Computed values

| Crystal | Case | Method | Remark | log10 of the rate constant in s⁻¹ from the adsorbed state at 300 °C | log10 of the rate constant in s⁻¹ from the adsorbed state at 400 °C |
|---|---|---|---|---|---|
| zinc-blende ZnS(110), one H2S per top Zn site, one third split into SH and H | reaction S-H* + Si2Cl6 → S-Si(SiCl3)Cl2* + HCl (first ligand exchange; SiCl3 = trichlorosilyl), 1.22 nm² cell | transition-state theory on r²SCAN+rVV10 | this method missed its lab check on barriers; the reference surface relaxed to a lower form | 5.5 | 6.4 |